PET-MAD-S 1.6+D3(BJ) (machine-learned potential) predicts that MgZn2HgS4 (space group I-4) has a formation energy from the elements of -1.02 eV per atom.
HSE06 gives HfV3O6 (space group R-3) (remark: doubtful: it includes the strain energy of another functional's geometry) a formation energy from the elements of -2.79 eV per atom.
PET-MAD-S 1.6 (machine-learned potential) gives ScInAl2N4 (space group P4/mmm) a formation energy from the elements of -1.04 eV per atom.
r2SCAN predicts that Cs3RhF6 (space group C2/m) has a formation energy from the elements of -2.62 eV per atom.
PBEsol predicts that YGa3 (space group I4/mmm) has a formation energy from the elements of -0.52 eV per atom.
SOGGA predicts that C42F28 (space group P-1) (remark: doubtful: it includes the strain energy of another functional's geometry) has a formation energy from the elements of -0.62 eV per atom.
SevenNet-0+D3(BJ) (machine-learned potential) gives SeOF2 (space group Pca21) a formation energy from the elements of -1.40 eV per atom.
r2SCAN predicts that CuCPS (space group R3m) has a formation energy from the elements of 0.46 eV per atom.
LDA gives UNi2B2C (space group I4/mmm) (remark: doubtful: it includes the strain energy of another functional's geometry) a formation energy from the elements of -0.38 eV per atom.
PBEsol gives Ru5Sn2Si (space group I4/mmm) (remark: doubtful) a formation energy from the elements of 0.00 eV per atom.
N12 gives PbCd4S3Se2 (space group C2/m) (remark: doubtful: it includes the strain energy of another functional's geometry) a formation energy from the elements of -0.40 eV per atom.
HSE06 predicts that Cu4Si (space group I4/m) has a formation energy from the elements of -0.05 eV per atom.
r2SCAN predicts that Bi2InS4I (space group C2/m) has a formation energy from the elements of -0.58 eV per atom.
PBEsol predicts that Cu4CoSn2S7 (space group C2) (remark: not the ground state) has a formation energy from the elements of -0.36 eV per atom.
rev-vdW-DF2 predicts that InHSe (space group P-1) has a formation energy from the elements of -0.30 eV per atom.
HSE06 gives Ca4Se3 (space group R-3m) a formation energy from the elements of -1.85 eV per atom.
rev-vdW-DF2 gives Sn2NbSe3Te3 (space group P3m1) a formation energy from the elements of -0.30 eV per atom.
PBEsol predicts that SmNiO3 (space group Pm-3m) (started as P4/mmm) (remark: doubtful: the cell's symmetry or starting geometry may have kept it from a lower structure) has a formation energy from the elements of -2.04 eV per atom.
PBEsol gives Al2Ga2BP5 (space group R3m) (R3m order with 14% unlike pairs) a formation energy from the elements of -0.31 eV per atom.
rev-vdW-DF2 predicts that ScNiC2 (space group P4/nmm) has a formation energy from the elements of -0.39 eV per atom.
HSE06 gives mercury sulfide (HgS) (space group P63/mmc) (remark: doubtful: it includes the strain energy of another functional's geometry) a formation energy from the elements of -0.15 eV per atom. Experiment gives HgS (phase not stated) a formation enthalpy of -13.9 kcal/mol (298 K).
LDA predicts that Ti4SnSe10 (space group P-3m1) (remark: doubtful: it includes the strain energy of another functional's geometry) has a formation energy from the elements of -0.99 eV per atom.
PBEsol gives TaMo3O8 (space group R-3) a formation energy from the elements of -1.93 eV per atom.
r2SCAN gives La2Ir4GaSi3 (space group P-4m2) a formation energy from the elements of -1.04 eV per atom.
r2SCAN predicts that CuWS4 (space group P2/c) has a formation energy from the elements of -0.32 eV per atom.
rVV10 gives CoCu2In3 (space group P-3m1) a formation energy from the elements of 0.17 eV per atom.
HSE06 predicts that Co3Zn2Sn (space group P-3m1) (remark: doubtful: it includes the strain energy of another functional's geometry) has a formation energy from the elements of 0.22 eV per atom.
HSE06 gives CoPt4Zn (space group P4/mmm) (remark: doubtful: it includes the strain energy of another functional's geometry) a formation energy from the elements of -0.45 eV per atom.
SevenNet-l3i5 (machine-learned potential) predicts that Cd6Au (space group R-3) has a formation energy from the elements of -0.06 eV per atom.
PBEsol predicts that In7AlAs2Sb6 (space group Pm) has a formation energy from the elements of -0.10 eV per atom.
optB88-vdW predicts that V2InO6 (space group C2/m) (remark: doubtful: it includes the strain energy of another functional's geometry) has a formation energy from the elements of -2.39 eV per atom.
OFR2 gives WTiSe4 (space group Cmmm) a formation energy from the elements of -0.60 eV per atom.